W3Ge (P4/nmm), species: H2O O2
functional: r2SCAN
negative of the reaction energy for H2O uptake: 0.66 eV per molecule
H2O uptake by weight in the first reaction step: 17.3 %
negative of the reaction energy for O2 uptake: 6.31 eV per molecule
O2 uptake by weight in the first reaction step: 15.4 %